According to PET-MAD-S 1.6 (machine-learned potential), Al substituting for Zn (site 1 of 3) in LaPt2Zn (space group P63/mmc) (1 in 6) has a substitution energy E_sub of -0.65 eV.

According to optB88-vdW, As substituting for Ge in GeSi4C (space group P3m1) (1 in 4) (remark: doubtful: it includes the strain energy of another functional's geometry) has a substitution energy E_sub of 0.90 eV.

At the TPSS level, the In_Sb defect (site 2 of 2) in PtBiSb (space group R3, No. 146) (site fraction 1/8) (remark: doubtful: it includes the strain energy of another functional's geometry) shows a substitution energy E_sub of 0.51 eV.

At the SCAN level, the P_C defect in TaNbC2 (space group R-3m, No. 166) (site fraction 1/14) (remark: doubtful: it includes the strain energy of another functional's geometry) shows a substitution energy E_sub of 1.57 eV.

At the GGA-PBEsol level, the As_C defect (site 1 of 5) in SnSi4C5 (space group P3m1, No. 156) (site fraction 1/20) (remark: doubtful) shows a substitution energy E_sub of 2.14 eV.

At the r²SCAN+rVV10 level, Ba substituting for Sr in tetragonal SrC2 (space group I4/mmm) (1 in 8) shows a substitution energy E_sub of 0.37 eV.

At the AM05 level, a Hg substitutional on Sc in hexagonal ScAl2N3 (space group P63mc, no. 186) (1 in 6) (remark: doubtful: it includes the strain energy of another functional's geometry) shows a substitution energy E_sub of 6.60 eV.

According to r²SCAN+rVV10, the P_Te defect (next to 3 W) in WMoS2Te2 (space group P3m1, No. 156) (site fraction 1/8) (remark: doubtful: it includes the strain energy of another functional's geometry) has a substitution energy E_sub of 0.08 eV.

According to SevenNet-l3i5 (machine-learned potential), the Ti_Na defect in C15 NaPt2 (site fraction 1/8) has a substitution energy E_sub of -0.85 eV.

According to PBEsol+D3(BJ), the Se_P defect (next to 2 P) in HgP4 (space group P21/c, No. 14) (site fraction 1/24) (remark: doubtful: it includes the strain energy of another functional's geometry) has a substitution energy E_sub of 0.52 eV.

At the GGA-PBE level, the Ti_Nb defect in NbC (niobium carbide) (space group I4/mmm, No. 139) (1-in-16 doping, with +0.75% equibiaxial strain parallel to (001)) shows a substitution energy E_sub of -0.57 eV.

According to PET-OMAD-S (machine-learned potential), Zn substituting for Ga (site 2 of 2) in Ga2Al3As5 (space group Cm) (1 in 6) has a substitution energy E_sub of 0.66 eV.

According to LDA, the Si_Sb defect in SrHfSb2 (space group R-3m, No. 166) (site fraction 1/14) (remark: doubtful: it includes the strain energy of another functional's geometry) has a substitution energy E_sub of 1.04 eV.

According to r²SCAN, the Y_Zr defect in HfZrO4 (HZO) (space group Pc, No. 7) (site fraction 1/4) (remark: doubtful: it includes the strain energy of another functional's geometry) has a substitution energy E_sub of 2.69 eV.

According to PET-MAD-S 1.6+D3(BJ) (machine-learned potential), Zn substituting for In (site 1 of 4) in In2GaAlAs2P2 (space group P1) (1 in 8) has a substitution energy E_sub of 0.22 eV.

According to GGA-PBEsol, the Mg_Ag defect in SrAgAs (space group P63/mmc, No. 194) (site fraction 1/8) has a substitution energy E_sub of 0.41 eV.

At the SevenNet-0 (machine-learned potential) level, S substituting for I in Cs2PtIBr3 (space group Amm2) (1 in 4) shows a substitution energy E_sub of 1.31 eV.

According to GGA-PBE, the Ti_Hf defect in HfZr3CN3 (space group Pmmm, No. 47) (site fraction 1/4) (remark: doubtful: it includes the strain energy of another functional's geometry) has a substitution energy E_sub of 0.42 eV.

At the r²SCAN+rVV10 level, the Sn_Ge defect in chalcopyrite cadmium germanium arsenide (site fraction 1/8) (remark: doubtful: it includes the strain energy of another functional's geometry) shows a substitution energy E_sub of -0.11 eV.

At the PBE+D3(BJ) level, Te substituting for S (site 5 of 5) in Hf3S5Se (space group P3m1) (1 in 20) shows a substitution energy E_sub of 1.49 eV.

According to LDA, the S_N defect in In4NPAs2 (space group P1, No. 1) (site fraction 1/4) (remark: doubtful: it includes the strain energy of another functional's geometry) has a substitution energy E_sub of -1.59 eV.

At the PBE+D3(BJ) level, Te substituting for Se (next to 3 Cd and 1 Zn) in CdZnSe2 (space group P3m1) (1 in 18) (remark: doubtful: it includes the strain energy of another functional's geometry) shows a substitution energy E_sub of 0.71 eV.

At the LDA level, Ga substituting for Al (next to 6 Al and 6 V) in TiV3Al2C2 (space group P3m1) (1 in 8) (remark: doubtful: it includes the strain energy of another functional's geometry) shows a substitution energy E_sub of -0.08 eV.

At the r²SCAN level, As substituting for N in wurtzite InN (space group P63mc) (1 in 18) shows a substitution energy E_sub of 1.03 eV.

At the GGA-PBE level, Cd substituting for Zn in NiZnAl4 (space group I422) (1 in 4) (remark: doubtful: it includes the strain energy of another functional's geometry) shows a substitution energy E_sub of 1.29 eV.

According to GGA-PBEsol, B substituting for Ge in Si4GeC3 (space group P-43m) (1 in 4) has a substitution energy E_sub of -1.97 eV.

According to MACE-MPA-0 (machine-learned potential), the Pb_Hf defect in HfZrTi2N4 (space group P2/m, No. 10) (site fraction 1/4) has a substitution energy E_sub of 7.12 eV.

According to GGA-PBE, the Bi_P defect in Ba3Zn3P2TeO14 (space group P321, No. 150) (site fraction 1/4) (remark: doubtful) has a substitution energy E_sub of 7.67 eV.

According to GGA-PBEsol, the Sb_Si defect (next to 3 Ge and 1 Si) in Ge7Si3 (space group Cm, No. 8) (site fraction 1/9) has a substitution energy E_sub of 0.98 eV.

At the MACE-MPA-0 (machine-learned potential) level, the Se_S defect (site 4 of 4) in Mo3ReS8 (space group Pmm2, No. 25) (site fraction 1/16) (remark: doubtful: it includes the strain energy of another functional's geometry) shows a substitution energy E_sub of 0.24 eV.

According to LDA, the Ge_Al defect in chalcopyrite silver aluminum telluride (site fraction 1/10) (remark: doubtful) has a substitution energy E_sub of 1.66 eV.

According to LDA, As substituting for Si (site 4 of 4) in ZrTiSi4 (space group Amm2) (1 in 20) (remark: doubtful: it includes the strain energy of another functional's geometry) has a substitution energy E_sub of 0.35 eV.